Formula, Symmetry, Case, Functional, Remark, γ_surf [J/m^2]
SrCa2Ir, Cmcm, "(001) surface, 13.8 Å film", DFT (LDA), -, 0.78
(10-11)-oriented Li4BaAs2 surface, R-3m, slab thickness = 11.4 Å, HISS, doubtful: it includes the strain energy of another functional's geometry, 0.50
(0 1 0)-oriented Sc2PtSn surface, P21/m, slab thickness = 4.4 Å, DFT-HSE06, doubtful: it includes the strain energy of another functional's geometry, 1.33
(0 1 0)-oriented CaAl2O4 surface, P21/m, slab thickness = 3.8 Å, DFT-HSE06, -, 0.92
(0 0 1)-oriented SrPb2F6 surface, Immm, slab thickness = 12.4 Å, r2SCAN+rVV10, -, 0.44
(11-20)-oriented RbScS2 surface, R-3m, slab thickness = 5.7 Å, DFT-PBEsol, -, 0.64
Sc4RhPd2Ga, R-3m, "(10-10) surface, 5.3 Å film", MACE-MPA-0 (machine-learned potential), -, 1.26
TiCu2, P6/mmm, "(10-10) surface, 7.3 Å film", r2SCAN+D3(BJ)-ATM, -, 2.61
(1 0 0)-oriented In3B2PAs4 surface, Imm2, slab thickness = 3.8 Å, r2SCAN+SOC, doubtful: it includes the strain energy of another functional's geometry, 0.40
(11-20)-oriented PtCu4Ga surface, P-3m1, slab thickness = 8.3 Å, optB88-vdW, doubtful: it includes the strain energy of another functional's geometry, 1.46
(1 0 0)-oriented CaCo2SiP surface, I4mm, slab thickness = 7.6 Å, DFT-HSE06, doubtful: it includes the strain energy of another functional's geometry, 1.76
(0 1 0)-oriented BaAsF surface, C2/m, slab thickness = 6.7 Å, DFT-r2SCAN, -, 0.29
(0 0 1)-oriented SrNiSi surface, P213, slab thickness = 9.4 Å, DFT-PBEsol, -, 1.27
Pt8Sb, I4/mmm, "(110) surface, 11.9 Å film", DFT-PBEsol, -, 2.18
(10-10)-oriented Ru2RhAl3 surface, P-3m1, slab thickness = 10.9 Å, mBEEF, doubtful: it includes the strain energy of another functional's geometry, 2.87
(1 1 0)-oriented ordered Ba0.5Sr1.5Zn surface, P4mm, slab thickness = 8.3 Å, PET-OMat-S (machine-learned potential), -, 0.33